Simulation summary

Within RPBE on r2SCAN geometries, platinum diffusion by exchange with a vacancy in RuAl in Pm-3m (on Al's site, paired with a vacancy of Al) (remark: not checked against measurements; a lower, disordered structure isn't counted; a structure wasn't relaxed in its final electronic state; the vacancy wasn't relaxed in its final electronic state) is found to have a vacancy–solute binding energy, positive for attraction of 0.56 eV.
Within B2GP-PLYP-D3(BJ)//ωB97X-D3(BJ), electron-impact ion-pair formation from gas-phase AlCl3(NH3) giving AlCl2(NH3)⁺ and Cl⁻ (remark: not checked against measurements) is found to have a thermodynamic threshold energy at 0 K of 7.89 eV.
An O atom (bonded to 1 Al at 1.77 Å and 1 W at 1.89 Å with an angle of 150°; 2.3 Å into the amorphous Al2O3 from the electrode's outer plane) in a stack of pair of W(110) electrodes separated by amorphous Al2O3 was studied in r2SCAN ΔSCF (remark: atoms' shifts narrowly missed their lab check; one small model of the interface; the stack has a lower, rebuilt form; the oxide's binding energies are probably too high), where its O 1s core-level binding energy referenced to E_F and calibrated against one experimental peak equals 530.64 eV.
HfCp2Cl2 adsorbed on hydroxylated monoclinic HfO2(-111), with 2.3 terminal OH and 2.3 bridging OH per nm² (coverage 0.76 per nm², intact) was studied in ωB97M-V//r2SCAN+rVV10 (remark: not checked against measurements), where its adsorption energy, negative when adsorption is favourable equals -1.77 eV.
Within ωB97M-V/SMD//B3LYP-D4 with no outer waters, the aqueous complexation of [Cu(H2O)6]²⁺ by C3H4N2 yielding [Cu(C3H4N2)(H2O)4]²⁺ + 2 H2O (ligand, in any protonation state: imidazole) (remark: this method missed its lab check; the method's mean absolute error on like measurements is 8.1 log units) is found to have a common logarithm of the equilibrium binding constant at 25 °C of 5.6 and a standard free energy of reaction (ΔG°_r, 25 °C) of -32.2 kJ/mol.
Within r2SCAN with spin–orbit coupling, Ca2Ni12As7 in P-6 (r2SCAN structure) is found to have a (ρ₀λ)_a, constant mean free path of 29.8 ×10⁻¹⁶ Ω m², a resistivity–mean free path product for transport along c, constant-λ approximation of 10.1 ×10⁻¹⁶ Ω m² and a resistivity times electron mean free path (same λ for all states, from the directional mean of the conductivity) of 18.1 ×10⁻¹⁶ Ω m².
Within r2SCAN + harmonic transition-state theory, F_i diffusion in ScAl in Pm-3m (under 1 bar of F2, as if the solution stayed dilute and no compound formed) (remark: not checked against measurements; beyond the dilute limit, so only a formal value) is found to have a base-10 logarithm of the permeability in atoms per meter per second at 100 °C of 45.9, a base-10 logarithm of the permeability in atoms per meter per second at 400 °C of 33.6 and a base-10 logarithm of the permeability in atoms per meter per second at 800 °C of 28.0.
Hg_Si in beta-Si3N4 (net spin 1 μB at charge -3 and 0 μB at charge -4) was studied in DD-r2SCAN + one-dimensional multiphonon theory with HSE06 coupling (remark: it has rearranged away from the named sites; one charge is never the lowest (negative U); an unsure charge correction; other routes probably dominate; the repulsion is overstated; such values missed their lab check badly, and real capture can be far faster), where its direct MPE electron capture cross section at 300 K (initial charge -3) equals 1.8e-24 cm².